First-principles data

compound	case	theory	remark	defect segregation energy E_seg, referenced to the same defect in bulk silicon (negative if bound) [eV]
diffusion of the pair of substitutional As and a vacancy on Si sites along the Σ5 (001) twist grain boundary in diamond-cubic Si	charge 0	DD-PBE0	not checked against measurements	-1.98